Computed values

InAl₃P₂Sb₂ (Cm), (010)-oriented surface, thickness t = 10.6 Å | r2SCAN (remark: doubtful: it includes the strain energy of another functional's geometry) | surface energy per unit area: 0.67 J m-2
C49 TiSi₂, (001)-oriented surface, thickness t = 7.2 Å | LDA (remark: doubtful: it includes the strain energy of another functional's geometry) | surface energy per unit area: 1.97 J m-2
MoW₂ (Cmmm), (100)-oriented surface, thickness t = 9.0 Å | PW91 (remark: doubtful: it includes the strain energy of another functional's geometry) | surface energy per unit area: 3.06 J m-2
InScYN₃ (Imm2), (010)-oriented surface, thickness t = 9.4 Å | PBEsol | surface energy per unit area: 1.03 J m-2
L10 PtFe, (110)-oriented surface, thickness t = 9.5 Å | PBE (remark: doubtful: it includes the strain energy of another functional's geometry) | surface energy per unit area: 2.12 J m-2
InSc₂YN₄ (I4/mmm), (100)-oriented surface, thickness t = 4.6 Å | RPBE (remark: doubtful: it includes the strain energy of another functional's geometry) | surface energy per unit area: 0.69 J m-2
CdSe₂O₅ (C2/c), (001)-oriented surface, thickness t = 13.1 Å | PBEsol+D3 (remark: doubtful: it includes the strain energy of another functional's geometry) | surface energy per unit area: 0.43 J m-2
CuInSe2 (R3m), (11-20) surface, 8.2 Å film | PET-OMat-S (machine-learned potential) | surface energy per unit area: 0.28 J m-2
ZrNiSi2 (Pmn21), (100) surface, 5.8 Å film | PET-OMat-S (machine-learned potential) | surface energy per unit area: 1.40 J m-2
Ru (Fm3̄m), (111)-oriented surface, thickness t = 17.6 Å | r2SCAN (remark: doubtful: it includes the strain energy of another functional's geometry) | surface energy per unit area: 2.49 J m-2
Y₂O₃ (R3̄c), (0001)-oriented surface, thickness t = 7.6 Å | MACE-MPA-0 (machine-learned potential) | surface energy per unit area: 1.37 J m-2; vs experiment: Y2O3 (cubic, Ia-3): mean surface energy = 1.66 J/m² (surface enthalpy)
Ta₂O₅ (Pmmn), (010)-oriented surface, thickness t = 13.0 Å | LDA (remark: doubtful: it includes the strain energy of another functional's geometry) | surface energy per unit area: 1.02 J m-2
gamma-SnF₂ (P4₁2₁2), (001)-oriented surface, thickness t = 10.3 Å | PBE (remark: doubtful: it includes the strain energy of another functional's geometry) | surface energy per unit area: 0.16 J m-2
Cs₂O (Pnnm), (001)-oriented surface, thickness t = 8.4 Å | PBEsol | surface energy per unit area: 0.23 J m-2
SrCl₂ (Pnnm), (100)-oriented surface, thickness t = 13.2 Å | r2SCAN+D3(BJ)-ATM | surface energy per unit area: 0.36 J m-2
β-LiPb (Pm-3m), (110) surface, 12.4 Å film | revPBE (remark: doubtful: it includes the strain energy of another functional's geometry) | surface energy per unit area: 0.33 J m-2
CuCoSi₂ (Pmc2₁), (010)-oriented surface, thickness t = 17.0 Å | PBEsol | surface energy per unit area: 1.88 J m-2
Cu₃Co₂ (Immm), (001)-oriented surface, thickness t = 6.1 Å | PBEsol | surface energy per unit area: 2.00 J m-2
InNaSe₂ (R3̄m), (112̄0)-oriented surface, thickness t = 7.9 Å | vdW-DF (remark: doubtful: it includes the strain energy of another functional's geometry) | surface energy per unit area: 0.28 J m-2
SnGeSSe (R3m), (11-20) surface, 8.0 Å film | PET-OMAD-S (machine-learned potential) | surface energy per unit area: 0.27 J m-2
HfNbN2 (C2/m), (010) surface, 7.7 Å film | PBEsol (remark: doubtful: it includes the strain energy of another functional's geometry) | surface energy per unit area: 2.83 J m-2
CoFe (R-3m), (10-10) surface, 4.3 Å film | MACE-MPA-0 (machine-learned potential) | surface energy per unit area: 2.22 J m-2
ZnGaInO₄ (R3m), (112̄0)-oriented surface, thickness t = 6.6 Å | PBE (remark: doubtful: it includes the strain energy of another functional's geometry) | surface energy per unit area: 0.94 J m-2
Pb5Se4Te (C2/m), (100) surface, 12.6 Å film | PBE (remark: doubtful: it includes the strain energy of another functional's geometry) | surface energy per unit area: 0.33 J m-2
ilmenite-type NbNaO₃ (R3̄), (101̄1)-oriented surface, thickness t = 4.5 Å | r2SCAN (remark: doubtful: it includes the strain energy of another functional's geometry) | surface energy per unit area: 0.69 J m-2
zinc-blende HfC (F4̄3m), (110)-oriented surface, thickness t = 10.7 Å | revTPSS (remark: doubtful: it includes the strain energy of another functional's geometry) | surface energy per unit area: 2.08 J m-2; vs experiment: HfC (phase not stated): mean surface energy = 1.825 J/m² (1773 K, multiphase equilibrium)
AgScS₂ (R3m), (112̄0)-oriented surface, thickness t = 5.5 Å | PBEsol | surface energy per unit area: 0.64 J m-2
KAlMo2O8 (P-3m1), (10-10) surface, 9.7 Å film | PBEsol (remark: doubtful: it includes the strain energy of another functional's geometry) | surface energy per unit area: 1.99 J m-2
Ru₂NbTi (P4/mmm), (110)-oriented surface, thickness t = 6.5 Å | PW91 (remark: doubtful: it includes the strain energy of another functional's geometry) | surface energy per unit area: 2.19 J m-2
IrNi (P4/mmm), (110)-oriented surface, thickness t = 11.3 Å | PBE | surface energy per unit area: 2.56 J m-2
Al₂PAs (P3m1), (112̄0)-oriented surface, thickness t = 5.9 Å | PBE+D4 (remark: doubtful: it includes the strain energy of another functional's geometry) | surface energy per unit area: 1.01 J m-2
RuTe2 (Pa-3), (001) surface, 6.4 Å film | PBEsol | surface energy per unit area: 1.00 J m-2